r2SCAN meta-GGA run on diamond cubic Si (space group Fd-3m), C on Si's site next to interstitial F, charge -1, Cs but nearly C2v symmetry, local vibrational mode: the 3rd highest of 3 (remark: less sure, as it changed much in a smaller cell) finished: share of the mode's kinetic energy (on the defect's C) = 0.69, share of the mode's kinetic energy (on a Si 1.97 Å from the defect's C, the higher in share of 2 such) = 0.05, share of the mode's kinetic energy (on a Si 1.97 Å from the defect's C, the lower in share of 2 such) = 0.05, share of the mode's kinetic energy (on a Si 2.02 Å from the defect's F) = 0.04, share of the mode's kinetic energy (on a Si 1.88 Å from the defect's F) = 0.03, angle of the motion from a ⟨110⟩ direction (for the defect's C) = 0 degrees
r2SCAN meta-GGA run on β-Si3N4 (space group P63/m), C on N's site next to Ge on Si's site, charge -1, C1 symmetry, local vibrational mode: the only one finished: share of the mode's kinetic energy (on the defect's C) = 0.76, share of the mode's kinetic energy (on a Si 1.73 Å from the defect's C, the higher in share of 2 such) = 0.09, share of the mode's kinetic energy (on a Si 1.73 Å from the defect's C, the lower in share of 2 such) = 0.05, angle of the motion from the c axis (for the defect's C) = 75 degrees
r2SCAN meta-GGA run on θ-Al2O3 (space group C2/m), vacancy of O next to interstitial H, charge -1, at a 3-fold site of O, Cs symmetry, local vibrational mode: the 3rd highest of 3, a bend or wag of H across its bonds to Al and Al finished: share of the mode's kinetic energy (on the defect's H) = 0.92
r2SCAN meta-GGA run on monoclinic hafnium dioxide (space group P21/c), tin–carbon complex (SnHf–CO), charge +2, at a 3-fold site of O, C1 symmetry, local vibrational mode: the 2nd highest of 3 finished: share of the mode's kinetic energy (on the defect's C) = 0.65, share of the mode's kinetic energy (on an O 1.39 Å from the defect's C) = 0.19, share of the mode's kinetic energy (on an O 1.44 Å from the defect's C) = 0.06, share of the mode's kinetic energy (on an O 1.45 Å from the defect's C) = 0.03
r2SCAN meta-GGA run on 4H-SiC (space group P63mc), Si on C's site next to interstitial C, 4H polytype, charge 0, C1 symmetry, local vibrational mode: the highest of 3, mainly a stretch of C-C finished: share of the mode's kinetic energy (on the defect's C) = 0.62, share of the mode's kinetic energy (on a C 1.48 Å from the defect's C) = 0.32, share of the mode's kinetic energy (on a Si 1.82 Å from the defect's C) = 0.03, angle of the motion from the c axis (for the defect's C) = 86 degrees
r2SCAN meta-GGA run on α-quartz silicon dioxide (space group P3221), sulfur–phosphorus complex (SO–PSi), charge -1, C1 symmetry, local vibrational mode: the 2nd highest of 2 found about its light atoms, mostly of atoms other than the defect's P, in a phonon gap (remark: further local modes may be missing) finished: share of the mode's kinetic energy (on an O 1.67 Å from the defect's P) = 0.49, share of the mode's kinetic energy (on a nearby Si) = 0.32, share of the mode's kinetic energy (on an O 1.64 Å from the defect's P) = 0.05, share of the mode's kinetic energy (on an O 1.65 Å from the defect's P) = 0.03
r2SCAN meta-GGA run on wurtzite gallium(III) nitride (space group P63mc), hydrogen–boron complex (H_i–B_Ga), charge +1, Cs symmetry, local vibrational mode: the 8th highest of 13, mostly of atoms other than the defect's H and B, in a phonon gap finished: share of the mode's kinetic energy (on an N 1.01 Å from the defect's H) = 0.45, share of the mode's kinetic energy (on an N 1.52 Å from the defect's B, the higher in share of 2 such) = 0.21, share of the mode's kinetic energy (on an N 1.52 Å from the defect's B, the lower in share of 2 such) = 0.05, share of the mode's kinetic energy (on the defect's B) = 0.03, share of the mode's kinetic energy (on the defect's H) = 0.03